Calculated properties

FeMn4Ti5 (space group P4/mmm, tetragonal) / DFT (PBEsol) / polycrystalline transverse sound velocity: 3.267 km s⁻¹ / θ_D^el: 467.2 K